Simulation summary

* zinc hexafluorostannate [#148], (0001)-plane biaxial strain: -1.5%: DD-RSH-CAM theoretical E_gap 10.72 eV
* Ra2Fe4AsP3 [#38]: HSE06 theoretical E_gap 0.00 eV
* mercuric selenide [#136]: HSE06 (remark: doubtful: it includes the strain energy of another functional's geometry) E_form -0.27 eV/atom [observed: HgSe (F-43m): formation enthalpy -59.5 kJ/mol (298 K)]
* ordered Mg0.25Cd0.75Te [#215]: r2SCAN density 5.189 g/cm3, nearest-neighbor distance averaged over all atoms 2.815 angstrom, a 6.535 angstrom, average distance d_avg from Cd to the 4 nearest atoms 2.840 angstrom, average distance d_avg from Mg to the 4 nearest atoms 2.800 angstrom
* PbGeO4 [#14]: HSE06 theoretical E_gap 1.06 eV
* Al4NAs3 [#38], (010)-plane biaxial strain: +3%: PET-OMAD-S (machine-learned potential) lowest zone-centre optic mode frequency (negative when imaginary) -121.8 cm⁻¹
* CaCdAl8O14 [#5]: PBE0 theoretical E_gap 5.91 eV
* Y2S2Se [Immm], +4.5% shear strain between [010] and [100]: GW (G0W0 from PBEsol) theoretical E_g^dir 3.244 eV
* In5As4Sb [I-4m2], +1.6% uniaxial strain along [001]: WC strain-induced change in total energy 1.086 meV/atom, uniaxial tensile stress (negative in compression) 0.740 GPa
* rhombohedral S [R-3]: HISS theoretical E_g^dir 3.984 eV
* WCu5 [P-62m]: PBEsol incompressibility 196 GPa
* WTaAl10 [#149]: PBEsol average volume per atom 15.5 Å³/atom
* SrMgZn2F8 [#65], (001)-plane biaxial strain: +2.4%: HSE06 theoretical E_g^dir 7.223 eV
* TlTaF6 [R-3m]: evGW@r2SCAN theoretical E_g^dir 10.31 eV
* RbTlO2 [#166], fixed RbLaO2 cell: LAK (remark: doubtful) orientationally averaged effective hole mass (harmonic average) 1.586 m0
* Pt2AuCu [#123]: MACE-MPA-0 (machine-learned potential) lowest zone-centre optic mode frequency (negative when imaginary) 69.02 cm⁻¹
* magnesium gallium selenide [#166]: rev-vdW-DF2 lowest zone-centre optic mode frequency (negative when imaginary) 32.79 cm⁻¹
* HgMn3SeTe3 [#156], fixed HgZn3SeTe3 cell: r2SCAN total magnetic moment per atom 1.87 μB per atom
* TiPt3In2 [#123]: optB86b-vdW theoretical E_gap 0.00 eV
* HfZr2Cu [#123], (001)-plane biaxial strain: +1.6%: PBEsol density of states N(E) averaged over approximately E_F ± 0.2 eV 0.909 states/eV per atom, mean carrier speed at the Fermi energy 2.967 10⁵ m/s, strain-induced change in total energy 4.215 meV/atom, mean in-plane stress σ_∥ (positive = tensile) 1.964 GPa
* CdZn3TeSSe2 [#38]: Stillinger-Weber (force field) average volume per atom 24.5 Å³/atom
* CaMg5Se6 [#12], (100)-plane biaxial strain: +1%: r2SCAN (remark: without LO-TO splitting) highest-frequency Γ mode without LO–TO splitting 314 cm⁻¹
* YPtPdIn [#216]: BEEF-vdW (remark: without LO-TO splitting) highest-frequency Γ mode without LO–TO splitting 166 cm⁻¹
* Au2AgNiIn2 [#5], (010)-plane biaxial strain: +3%: vdW-DF3-opt2 density of states N(E) averaged over approximately E_F ± 0.2 eV 0.428 states/eV per atom